Relaxed structures from a DFT study of these cases:
- RuO4 adsorbed on a full inhibitor layer of 1-octanethiol (bound by OctSH → C8H17S* + ½ H2; 5.6 per nm²) on bare TiN(100)
- the reaction [C8H17S]* + RuO4 → [C8H17S]ORuO3* at a full inhibitor layer of 1-octanethiol (bound by OctSH → C8H17S* + ½ H2; 5.6 per nm²) on bare TiN(100)
- the reaction RuO4 → RuO3* + O* at a full inhibitor layer of 1-octanethiol (bound by OctSH → C8H17S* + ½ H2; 5.6 per nm²) on bare TiN(100)
- RuO4 adsorbed on a full inhibitor layer of 1-octanethiol (bound by OctSH → C8H17S* + ½ H2; 5.6 per nm²), less one molecule per cell, on bare TiN(100)
- the reaction RuO4 → RuO3* + O* at a full inhibitor layer of 1-octanethiol (bound by OctSH → C8H17S* + ½ H2; 5.6 per nm²), less one molecule per cell, on bare TiN(100)

They can include metastable forms and reference structures, such as a clean host or a free molecule. Learned potentials proposed many of the starting structures, and made any amorphous part.

A slab (C80H170N80O4RuS10Ti80, net moment 1.1 μB), relaxed in r2SCAN+rVV10 with the first 80 atoms held:
425
Lattice="13.3585 0 0 0 13.3585 0 0 0 35" pbc="T T F"
N 0 0 6
N 6.679 0 6
Ti 4.676 0.668 6
Ti 11.355 0.668 6
N 2.672 1.336 6
N 9.351 1.336 6
Ti 0.668 2.004 6
Ti 7.347 2.004 6
N 5.343 2.672 6
N 12.023 2.672 6
Ti 3.34 3.34 6
Ti 10.019 3.34 6
N 1.336 4.008 6
N 8.015 4.008 6
Ti 6.011 4.676 6
Ti 12.691 4.676 6
N 4.008 5.343 6
N 10.687 5.343 6
Ti 2.004 6.011 6
Ti 8.683 6.011 6
N 0 6.679 6
N 6.679 6.679 6
Ti 4.676 7.347 6
Ti 11.355 7.347 6
N 2.672 8.015 6
N 9.351 8.015 6
Ti 0.668 8.683 6
Ti 7.347 8.683 6
N 5.343 9.351 6
N 12.023 9.351 6
Ti 3.34 10.019 6
Ti 10.019 10.019 6
N 1.336 10.687 6
N 8.015 10.687 6
Ti 6.011 11.355 6
Ti 12.691 11.355 6
N 4.008 12.023 6
N 10.687 12.023 6
Ti 2.004 12.691 6
Ti 8.683 12.691 6
Ti 0 0 8.112
Ti 6.679 0 8.112
N 4.676 0.668 8.112
N 11.355 0.668 8.112
Ti 2.672 1.336 8.112
Ti 9.351 1.336 8.112
N 0.668 2.004 8.112
N 7.347 2.004 8.112
Ti 5.343 2.672 8.112
Ti 12.023 2.672 8.112
N 3.34 3.34 8.112
N 10.019 3.34 8.112
Ti 1.336 4.008 8.112
Ti 8.015 4.008 8.112
N 6.011 4.676 8.112
N 12.691 4.676 8.112
Ti 4.008 5.343 8.112
Ti 10.687 5.343 8.112
N 2.004 6.011 8.112
N 8.683 6.011 8.112
Ti 0 6.679 8.112
Ti 6.679 6.679 8.112
N 4.676 7.347 8.112
N 11.355 7.347 8.112
Ti 2.672 8.015 8.112
Ti 9.351 8.015 8.112
N 0.668 8.683 8.112
N 7.347 8.683 8.112
Ti 5.343 9.351 8.112
Ti 12.023 9.351 8.112
N 3.34 10.019 8.112
N 10.019 10.019 8.112
Ti 1.336 10.687 8.112
Ti 8.015 10.687 8.112
N 6.011 11.355 8.112
N 12.691 11.355 8.112
Ti 4.008 12.023 8.112
Ti 10.687 12.023 8.112
N 2.004 12.691 8.112
N 8.683 12.691 8.112
Ti 4.668 0.663 10.239
Ti 11.37 0.703 10.214
N 9.35 1.339 10.233
Ti 0.627 2.008 10.246
Ti 7.353 2.028 10.21
N 12.014 2.675 10.245
Ti 3.347 3.342 10.22
Ti 10.042 3.35 10.233
Ti 5.994 4.674 10.24
Ti 8.71 6.014 10.234
Ti 11.353 7.335 10.235
Ti 4.684 7.352 10.22
Ti 0.674 8.687 10.216
Ti 7.333 8.679 10.235
Ti 3.321 10.012 10.237
Ti 10.032 10.002 10.208
Ti 12.695 11.342 10.218
Ti 6.023 11.36 10.219
N 10.685 12.031 10.245
Ti 2.013 12.701 10.217
Ti 8.663 12.684 10.225
N 6.675 0.013 10.267
N 2.658 1.346 10.278
N 5.344 2.666 10.265
N 1.33 3.999 10.273
N 8.017 4.024 10.278
Ti 12.673 4.646 10.252
N 10.694 5.342 10.268
N 3.996 5.353 10.273
Ti 1.978 6.002 10.25
N 6.687 6.67 10.267
N 13.35 6.674 10.291
N 2.672 8.002 10.266
N 9.345 8.019 10.267
N 12.028 9.341 10.256
N 5.336 9.361 10.268
N 1.334 10.694 10.271
N 8.022 10.679 10.263
N 4.011 12.015 10.264
N 0 13.35 10.266
N 7.389 2.054 12.237
N 3.396 3.362 12.225
N 4.735 7.376 12.242
N 0.722 8.699 12.239
N 10.081 10.04 12.244
Ti 10.685 12.022 12.243
N 2.062 12.72 12.239
N 4.601 0.633 12.293
N 11.354 0.641 12.29
Ti 9.323 1.369 12.311
N 0.593 1.96 12.3
N 10.01 3.34 12.344
N 5.941 4.64 12.3
N 12.728 4.665 12.304
N 1.931 5.972 12.313
N 8.753 6.049 12.261
N 11.315 7.356 12.277
N 7.282 8.654 12.294
N 3.272 9.984 12.298
N 12.638 11.321 12.279
N 6.08 11.388 12.251
N 8.667 12.657 12.313
Ti 6.662 0.017 12.363
Ti 2.671 1.364 12.375
Ti 5.361 2.648 12.392
Ti 1.324 3.994 12.387
Ti 7.993 4.057 12.386
Ti 3.991 5.365 12.376
Ti 6.69 6.669 12.376
Ti 13.334 6.712 12.39
Ti 2.682 8.001 12.379
Ti 9.351 8.05 12.369
Ti 12.044 9.341 12.398
Ti 5.333 9.38 12.372
Ti 1.319 10.715 12.387
Ti 8.031 10.666 12.37
Ti 4.018 12.003 12.372
Ti 0.017 13.334 12.367
Ti 10.708 5.335 12.487
Ti 11.992 2.589 12.795
O 9.184 1.096 14.238
S 6.187 1.464 14.518
O 11.873 2.209 14.505
S 2.343 3.02 14.516
S 7.554 5.522 14.497
S 3.593 6.94 14.505
S 8.901 9.527 14.517
S 4.917 10.872 14.502
S 0.946 12.294 14.508
S 12.986 8.547 14.565
S 11.599 5.237 14.729
S 10.022 0.02 14.985
H 4.218 0.209 15.193
H 5.614 4.233 15.161
H 6.913 8.325 15.19
H 2.949 9.676 15.25
H 1.629 5.806 15.357
H 12.515 10.957 15.393
H 8.18 12.021 15.507
H 0.508 1.921 15.605
C 4.92 0.887 15.692
C 6.3 4.922 15.667
H 11.033 7.728 15.701
C 7.633 8.973 15.703
C 3.666 10.358 15.721
C 2.365 6.501 15.775
C 13.107 11.787 15.78
C 1.228 2.675 15.914
H 4.36 1.773 15.99
H 9.727 4.408 15.978
H 5.718 5.792 15.978
H 1.835 7.425 16.022
C 11.852 8.388 15.985
H 7.089 9.866 16.022
H 3.121 11.263 15.998
H 12.462 12.639 15.966
H 0.676 3.6 16.111
C 8.822 12.669 16.112
Ru 11.018 1.638 16.167
C 10.567 5.061 16.218
H 11.416 9.374 16.169
H 8.259 0.173 16.466
H 7.54 3.378 16.507
H 10.147 6.03 16.497
H 8.739 7.342 16.529
H 4.77 8.766 16.647
H 6.041 12.642 16.587
H 3.458 4.932 16.75
O 9.507 2.135 16.829
C 6.985 4.256 16.85
C 5.574 0.223 16.901
C 8.266 8.261 16.888
C 4.326 9.724 16.937
H 1.004 10.482 16.933
H 9.967 11.006 16.862
H 2.306 1.167 16.97
C 3.055 5.919 17.001
H 13.011 6.898 16.99
C 1.991 2.201 17.145
H 11.821 3.52 17.077
C 0.468 11.425 17.075
O 12.14 0.898 17.248
C 12.587 7.88 17.216
C 9.514 11.929 17.239
H 6.377 0.875 17.266
H 2.907 2.79 17.275
H 7.727 4.951 17.261
H 3.916 6.549 17.259
H 9.065 8.886 17.303
H 5.153 10.366 17.265
H 1.228 12.191 17.279
C 11.374 4.488 17.375
H 0.079 8.539 17.43
H 5.29 3.136 17.582
H 12.252 5.109 17.578
H 6.498 7.247 17.604
H 10.322 12.547 17.641
H 3.787 12.671 17.715
H 2.53 8.89 17.798
C 6.019 3.864 17.959
H 1.245 5.243 17.956
C 7.271 7.923 17.993
H 7.732 10.968 17.989
C 3.366 9.533 18.105
H 12.072 10.646 18.062
C 4.604 13.324 18.05
H 0.157 1.871 18.195
C 2.139 5.824 18.215
H 10.799 7.207 18.215
H 4.135 0.912 18.335
H 5.44 4.743 18.265
H 6.747 8.834 18.302
C 12.894 11.337 18.28
C 1.146 2.271 18.412
H 9.587 3.841 18.356
C 11.69 7.798 18.448
H 2.922 10.5 18.366
C 8.527 11.63 18.355
H 12.439 12.319 18.44
H 1.779 6.826 18.475
C 10.536 4.309 18.631
H 8.037 12.565 18.645
H 0.998 3.317 18.699
H 11.322 8.801 18.696
H 7.31 2.404 18.885
H 8.456 6.375 18.907
H 10.295 5.296 19.039
H 5.711 11.746 19.026
H 4.433 7.947 19.097
C 6.736 3.294 19.176
H 3.149 4.183 19.174
C 7.937 7.292 19.21
H 1.935 0.466 19.256
H 11.411 2.467 19.312
C 4.037 8.941 19.337
H 9.691 10.084 19.3
C 5.272 12.718 19.28
C 2.823 5.2 19.425
H 12.713 6.184 19.439
H 0.659 9.884 19.399
H 7.478 4.026 19.523
C 0.244 10.886 19.55
H 6.112 0.001 19.58
C 1.721 1.491 19.582
H 3.741 5.761 19.649
H 8.714 7.97 19.586
H 4.908 9.555 19.6
C 9.189 11.02 19.577
C 11.198 3.466 19.712
C 12.382 7.203 19.669
H 1.105 11.543 19.739
H 2.685 1.918 19.891
H 13.296 7.771 19.886
H 9.979 11.695 19.928
H 5.041 2.241 19.987
H 12.17 3.898 19.986
H 6.196 6.28 19.972
H 3.471 11.939 20.166
C 5.794 2.965 20.325
C 6.966 6.973 20.338
H 2.223 8.268 20.28
H 7.415 10.084 20.348
H 1.007 4.648 20.439
H 13.195 0.971 20.462
C 3.117 8.847 20.547
C 4.327 12.56 20.464
H 5.237 3.869 20.598
H 6.434 7.888 20.625
H 11.791 10.305 20.551
H 3.908 0.181 20.715
H 9.35 2.927 20.653
C 1.949 5.159 20.672
H 10.545 6.695 20.67
C 8.204 10.76 20.703
C 0.777 1.444 20.774
H 2.756 9.849 20.806
C 12.699 10.875 20.778
C 10.317 3.35 20.949
C 11.5 7.176 20.911
H 1.668 6.18 20.954
H 7.702 11.7 20.959
H 12.365 11.899 20.995
H 0.513 2.465 21.073
H 11.252 8.205 21.201
H 7.03 1.495 21.307
H 10.104 4.356 21.333
H 8.161 5.458 21.296
H 4.106 7.2 21.516
H 5.358 10.962 21.483
C 6.498 2.423 21.561
H 2.886 3.444 21.573
C 7.632 6.378 21.572
H 11.108 1.496 21.703
H 9.358 9.241 21.699
C 4.972 11.964 21.708
H 1.604 13.033 21.669
H 12.376 5.426 21.802
C 3.774 8.215 21.767
H 0.322 9.252 21.781
H 7.27 3.136 21.874
C 2.609 4.467 21.857
H 8.399 7.071 21.94
C 1.353 0.699 21.969
H 4.686 8.773 22.019
C 8.846 10.178 21.952
C 0.001 10.275 22.012
H 5.846 12.567 21.988
C 10.906 2.509 22.072
H 3.552 4.976 22.098
C 12.132 6.455 22.094
H 0.919 10.83 22.245
H 2.303 1.167 22.258
H 5.86 5.416 22.309
H 13.09 6.93 22.344
H 9.624 10.863 22.311
H 4.742 1.505 22.386
H 11.879 2.922 22.365
H 3.121 11.335 22.586
C 5.548 2.167 22.724
C 6.645 6.08 22.694
H 1.938 7.644 22.718
H 7.054 9.26 22.694
H 0.779 3.936 22.844
H 12.838 0.192 22.878
C 4.016 11.889 22.891
H 9.021 2.043 22.978
H 5.064 3.109 23.002
H 6.14 7.007 22.981
C 2.865 8.165 22.987
H 11.529 9.728 22.987
C 1.728 4.423 23.098
H 10.275 5.986 23.063
C 7.845 9.922 23.069
H 3.669 12.898 23.134
C 0.425 0.66 23.173
C 12.459 10.247 23.241
C 9.994 2.437 23.289
C 11.242 6.429 23.329
H 2.565 9.183 23.256
H 7.352 10.864 23.327
H 1.467 5.445 23.394
H 0.171 1.685 23.464
H 12.171 11.272 23.504
H 11.03 7.458 23.641
H 6.734 0.628 23.694
H 9.808 3.455 23.653
H 7.779 4.507 23.665
C 6.227 1.564 23.946
C 7.288 5.449 23.92
H 4.96 10.235 23.931
H 2.63 2.671 24.003
H 3.795 6.458 23.95
H 10.716 0.557 24.099
H 8.939 8.351 24.081
C 4.609 11.248 24.136
H 1.27 12.255 24.111
H 12.056 4.621 24.209
C 3.499 7.482 24.19
H 0.011 8.533 24.204
C 2.374 3.699 24.271
C 8.475 9.312 24.312
C 10.543 1.586 24.426
H 6.978 2.244 24.355
H 8.045 6.109 24.352
C 13.103 9.566 24.441
C 1.007 13.283 24.371
C 11.852 5.657 24.492
H 4.396 8.013 24.519
H 5.46 11.824 24.509
H 3.297 4.196 24.582
H 1.916 0.414 24.732
H 5.506 1.348 24.738
H 6.548 5.239 24.697
H 9.254 9.965 24.717
H 0.66 10.078 24.746
H 11.495 1.978 24.792
H 12.799 6.103 24.808
H 3.871 11.189 24.94
H 2.809 7.442 25.036
H 1.708 3.662 25.136
H 7.736 9.145 25.099
H 0.297 13.246 25.201
H 9.849 1.554 25.269
H 12.43 9.548 25.301
H 11.185 5.642 25.357

A slab (C72H153N80O4RuS9Ti80), relaxed in r2SCAN+rVV10 with the first 80 atoms held:
399
Lattice="13.3585 0 0 0 13.3585 0 0 0 32.5" pbc="T T F"
N 0 0 6
N 6.679 0 6
Ti 4.676 0.668 6
Ti 11.355 0.668 6
N 2.672 1.336 6
N 9.351 1.336 6
Ti 0.668 2.004 6
Ti 7.347 2.004 6
N 5.343 2.672 6
N 12.023 2.672 6
Ti 3.34 3.34 6
Ti 10.019 3.34 6
N 1.336 4.008 6
N 8.015 4.008 6
Ti 6.011 4.676 6
Ti 12.691 4.676 6
N 4.008 5.343 6
N 10.687 5.343 6
Ti 2.004 6.011 6
Ti 8.683 6.011 6
N 0 6.679 6
N 6.679 6.679 6
Ti 4.676 7.347 6
Ti 11.355 7.347 6
N 2.672 8.015 6
N 9.351 8.015 6
Ti 0.668 8.683 6
Ti 7.347 8.683 6
N 5.343 9.351 6
N 12.023 9.351 6
Ti 3.34 10.019 6
Ti 10.019 10.019 6
N 1.336 10.687 6
N 8.015 10.687 6
Ti 6.011 11.355 6
Ti 12.691 11.355 6
N 4.008 12.023 6
N 10.687 12.023 6
Ti 2.004 12.691 6
Ti 8.683 12.691 6
Ti 0 0 8.112
Ti 6.679 0 8.112
N 4.676 0.668 8.112
N 11.355 0.668 8.112
Ti 2.672 1.336 8.112
Ti 9.351 1.336 8.112
N 0.668 2.004 8.112
N 7.347 2.004 8.112
Ti 5.343 2.672 8.112
Ti 12.023 2.672 8.112
N 3.34 3.34 8.112
N 10.019 3.34 8.112
Ti 1.336 4.008 8.112
Ti 8.015 4.008 8.112
N 6.011 4.676 8.112
N 12.691 4.676 8.112
Ti 4.008 5.343 8.112
Ti 10.687 5.343 8.112
N 2.004 6.011 8.112
N 8.683 6.011 8.112
Ti 0 6.679 8.112
Ti 6.679 6.679 8.112
N 4.676 7.347 8.112
N 11.355 7.347 8.112
Ti 2.672 8.015 8.112
Ti 9.351 8.015 8.112
N 0.668 8.683 8.112
N 7.347 8.683 8.112
Ti 5.343 9.351 8.112
Ti 12.023 9.351 8.112
N 3.34 10.019 8.112
N 10.019 10.019 8.112
Ti 1.336 10.687 8.112
Ti 8.015 10.687 8.112
N 6.011 11.355 8.112
N 12.691 11.355 8.112
Ti 4.008 12.023 8.112
Ti 10.687 12.023 8.112
N 2.004 12.691 8.112
N 8.683 12.691 8.112
N 6.68 0.003 10.239
Ti 4.674 0.671 10.231
Ti 11.368 0.675 10.228
Ti 0.683 1.985 10.249
Ti 7.335 2.003 10.232
N 5.349 2.672 10.238
Ti 3.35 3.312 10.236
Ti 10.002 3.328 10.239
Ti 5.988 4.662 10.238
Ti 12.704 4.67 10.224
Ti 1.992 5.998 10.241
Ti 8.69 6.019 10.224
Ti 11.342 7.338 10.234
Ti 4.678 7.363 10.227
Ti 0.686 8.688 10.225
Ti 7.324 8.684 10.239
Ti 3.334 10.042 10.25
Ti 10.03 10.021 10.224
Ti 5.991 11.372 10.235
Ti 12.682 11.351 10.242
Ti 2.046 12.711 10.231
Ti 8.662 12.681 10.229
N 2.675 1.339 10.255
N 9.348 1.326 10.271
N 12.025 2.674 10.274
N 1.345 3.991 10.266
N 8.005 4.012 10.273
N 3.996 5.349 10.273
N 10.689 5.33 10.264
N 6.677 6.671 10.271
N 13.354 6.684 10.269
N 2.675 8.014 10.273
N 9.342 8.023 10.268
N 12.027 9.341 10.265
N 5.331 9.367 10.271
N 1.334 10.701 10.274
N 8.01 10.676 10.27
N 4.012 12.025 10.251
N 10.679 12.03 10.273
N 0.01 13.348 10.271
N 4.702 0.69 12.163
N 3.37 3.34 12.249
N 12.755 4.696 12.248
N 8.746 6.043 12.247
N 2.061 12.717 12.224
N 11.422 0.695 12.264
N 0.645 1.943 12.321
N 7.388 2.028 12.324
N 9.952 3.301 12.299
N 5.938 4.656 12.277
N 1.939 5.975 12.3
N 11.286 7.307 12.288
N 4.727 7.381 12.254
N 0.73 8.715 12.26
N 7.275 8.652 12.295
N 3.277 10.036 12.324
N 10.07 10.045 12.263
N 12.612 11.312 12.279
N 6.018 11.364 12.256
N 8.625 12.64 12.269
Ti 9.365 1.321 12.378
Ti 12.001 2.693 12.378
Ti 1.344 3.959 12.381
Ti 8.006 4.029 12.37
Ti 10.701 5.323 12.37
Ti 3.988 5.385 12.366
Ti 6.694 6.674 12.377
Ti 13.354 6.698 12.373
Ti 2.673 7.984 12.388
Ti 9.342 8.036 12.378
Ti 12.032 9.327 12.371
Ti 5.294 9.399 12.388
Ti 8.036 10.64 12.374
Ti 1.329 10.705 12.374
Ti 10.677 12.048 12.372
Ti 0.01 13.342 12.38
Ti 6.7 13.347 12.53
Ti 5.349 2.682 12.594
Ti 2.731 1.292 12.746
Ti 3.999 12.115 12.767
O 3.503 0.094 14.203
O 6.358 0.033 14.259
O 5.186 2.369 14.324
S 10.207 0.194 14.517
S 11.606 4.165 14.497
S 7.589 5.502 14.487
S 3.577 6.863 14.515
S 12.912 8.141 14.504
S 8.903 9.489 14.534
S 0.794 12.131 14.528
S 2.156 2.965 14.567
S 4.91 10.69 14.629
H 5.502 4.465 15.116
H 12.146 10.876 15.09
H 8.214 12.341 15.112
H 0.248 1.614 15.184
H 9.659 2.924 15.205
H 1.607 5.652 15.206
H 10.957 6.878 15.163
H 6.922 8.26 15.175
H 2.868 9.546 15.264
Ru 4.961 0.737 15.354
C 12.826 11.544 15.631
C 8.873 13.031 15.641
C 0.951 2.26 15.722
C 10.368 3.596 15.699
C 6.323 4.937 15.658
C 2.327 6.304 15.711
C 11.652 7.551 15.678
C 7.639 8.897 15.706
C 3.574 10.211 15.773
H 8.281 0.565 15.866
H 12.251 12.429 15.913
H 9.81 4.48 16.019
H 1.784 7.194 16.038
H 11.081 8.429 15.988
H 7.093 9.78 16.045
H 3.045 11.136 16.021
H 0.379 3.095 16.131
H 5.925 5.837 16.135
H 7.233 3.065 16.194
H 2.172 0.621 16.366
H 11.529 1.994 16.529
H 3.487 4.693 16.525
H 12.787 5.945 16.541
H 8.719 7.23 16.525
H 0.525 9.923 16.569
C 6.909 3.99 16.69
H 4.651 8.625 16.733
H 9.874 11.443 16.669
C 1.692 1.5 16.809
C 11.044 2.913 16.877
C 2.98 5.593 16.886
C 12.298 6.866 16.873
C 8.256 8.156 16.882
C 0.043 10.86 16.865
C 9.379 12.388 16.917
O 4.937 0.604 17.008
C 4.151 9.556 17.02
H 7.809 4.442 17.123
H 2.495 2.133 17.204
H 11.839 3.565 17.259
H 3.755 6.243 17.313
H 13.088 7.515 17.269
H 9.059 8.767 17.312
H 0.828 11.496 17.29
H 5.063 3.134 17.402
H 4.922 10.213 17.442
H 7.446 11.554 17.39
H 10.131 13.028 17.393
H 6.387 7.294 17.533
H 11.542 9.972 17.522
H 0.005 0.402 17.587
H 9.277 1.945 17.648
H 1.208 4.566 17.558
H 10.51 5.906 17.611
H 2.317 8.622 17.675
C 5.928 3.67 17.809
C 12.344 10.597 17.935
C 8.232 12.135 17.892
C 0.792 1.074 17.956
C 10.086 2.59 18.012
C 1.981 5.224 17.976
C 11.304 6.562 17.989
C 7.231 7.841 17.969
C 3.1 9.271 18.088
H 5.542 4.61 18.223
H 11.87 11.547 18.213
H 7.762 13.09 18.161
H 1.458 6.128 18.31
H 10.807 7.491 18.29
H 0.274 1.954 18.356
H 9.602 3.514 18.354
H 6.812 8.779 18.354
H 2.601 10.206 18.369
H 6.934 1.907 18.52
H 8.212 6.087 18.742
H 2.041 12.839 18.7
H 3.125 3.622 18.848
H 11.255 0.99 18.855
C 6.557 2.853 18.927
H 12.416 4.971 18.925
H 13.342 8.965 18.929
H 9.125 10.444 18.872
H 4.201 7.69 19.046
C 1.565 0.395 19.078
C 7.808 7.034 19.123
C 10.784 1.923 19.189
C 2.63 4.544 19.173
C 11.952 5.923 19.21
C 12.907 9.938 19.187
C 8.683 11.41 19.15
H 7.432 3.393 19.313
C 3.692 8.618 19.332
H 2.389 1.049 19.391
H 11.606 2.565 19.533
H 8.663 7.573 19.55
H 3.428 5.19 19.564
H 12.776 6.562 19.555
H 0.38 10.542 19.57
H 9.491 11.98 19.629
H 4.768 1.955 19.705
H 4.471 9.271 19.746
H 6.736 10.652 19.678
H 5.943 6.199 19.803
H 0.846 3.587 19.907
H 11.023 9.176 19.908
H 9.006 1.028 20.001
H 10.14 5.079 20.011
H 1.873 7.675 19.996
H 13.203 12.807 19.96
C 5.601 2.567 20.074
C 6.796 6.746 20.225
C 7.571 11.176 20.163
C 0.691 0.071 20.279
C 1.65 4.228 20.295
C 11.874 9.755 20.292
C 9.853 1.631 20.354
H 5.159 3.511 20.416
C 10.981 5.693 20.36
C 2.663 8.314 20.414
H 7.165 12.141 20.492
H 1.163 5.155 20.62
H 6.389 7.694 20.599
H 11.463 10.736 20.569
H 0.249 1.001 20.659
H 9.418 2.572 20.716
H 10.545 6.654 20.66
H 2.167 9.243 20.719
H 6.682 0.913 20.929
H 7.776 5 21.021
H 8.44 9.413 21.036
H 1.84 11.776 21.043
H 2.738 2.594 21.178
H 10.954 13.321 21.153
C 6.261 1.872 21.257
H 12.034 4.058 21.283
H 3.758 6.704 21.329
H 12.815 8.081 21.266
C 7.374 5.954 21.389
C 8.037 10.379 21.373
C 1.433 12.73 21.407
C 10.534 0.912 21.51
C 2.296 3.547 21.493
C 12.429 9.073 21.534
H 7.115 2.471 21.598
C 11.614 5.029 21.575
C 3.261 7.632 21.637
H 2.303 13.333 21.7
H 3.134 4.161 21.849
H 8.233 6.497 21.805
H 8.878 10.901 21.849
H 11.392 1.504 21.857
H 12.467 5.63 21.916
H 6.108 9.613 21.928
H 13.294 9.638 21.902
H 4.463 1.038 22.078
H 5.528 5.104 22.083
H 4.05 8.268 22.059
H 8.728 0.079 22.314
H 0.478 2.716 22.279
H 1.446 6.688 22.295
H 10.546 8.36 22.291
H 13.029 11.912 22.322
C 5.312 1.639 22.424
H 9.778 4.256 22.376
C 6.949 10.13 22.407
C 6.365 5.68 22.496
C 1.33 3.302 22.645
C 0.56 12.475 22.628
C 9.596 0.641 22.678
H 4.891 2.6 22.739
C 10.641 4.83 22.73
C 2.237 7.317 22.72
C 11.409 8.93 22.656
H 5.936 6.63 22.835
H 6.552 11.091 22.754
H 11.021 9.922 22.918
H 0.189 0.076 23.009
H 9.201 1.595 23.049
H 0.914 4.26 22.975
H 10.246 5.806 23.038
H 1.744 8.244 23.034
H 7.826 8.345 23.27
H 6.38 13.342 23.333
H 7.387 3.978 23.372
H 1.653 10.759 23.377
H 2.364 1.612 23.529
H 10.643 12.275 23.469
C 5.97 0.957 23.615
H 3.325 5.684 23.645
C 7.446 9.318 23.595
H 11.645 3.143 23.652
C 6.962 4.936 23.682
H 12.375 7.267 23.659
C 1.29 11.728 23.734
C 1.969 2.586 23.827
C 10.261 13.239 23.816
C 11.263 4.129 23.929
C 2.847 6.624 23.931
C 11.984 8.26 23.897
H 6.794 1.558 24.006
H 7.766 5.517 24.144
H 8.263 9.835 24.105
H 2.159 12.294 24.08
H 11.109 0.44 24.22
H 2.801 3.166 24.235
H 12.102 4.703 24.332
H 12.809 8.847 24.309
H 6.655 9.139 24.326
H 5.258 0.796 24.427
H 6.212 4.734 24.45
H 3.612 7.251 24.397
H 1.25 2.424 24.632
H 0.644 11.547 24.596
H 9.564 13.048 24.634
H 10.536 3.991 24.733
H 2.093 6.398 24.689
H 11.231 8.144 24.679
